Calculated properties

According to rev-vdW-DF2, a single Mn dopant replacing a host atom 2.5 Å under the Cu(110) surface has a Mn height above the topmost atoms of the clean surface of -2.43 angstrom, an off-site relaxation distance of manganese of 0.04 angstrom, a distance from the manganese atom to its nearest copper neighbor of 2.47 angstrom, a partial charge on Mn from Bader analysis of 0.55 e, a change in the slab's magnetic moment of 4.0 μB and a largest shift in a host atom's position of 0.04 angstrom.